Simulation summary

S8TaV2W [Pmm2, no. 25] (spins ferromagnetic) was studied in HSE06+D3(BJ), where its net magnetization equals 0.24 Bohr magnetons per atom.
Within optPBE-vdW, BaCo5MgP2 [P4/mmm, no. 123] is found to have a net magnetization of 0.31 Bohr magnetons per atom.